Calculated properties

Within optB88-vdW, PdF$_{4}$ (palladium tetrafluoride) in No. 43 (+2.4% (001) biaxial strain, out-of-plane dimension fixed) is found to have an E$_{strain}$ of 5.247 meV per atom and a ⟨σ$_{∥}$⟩ (tension positive) of 2.881 GPa.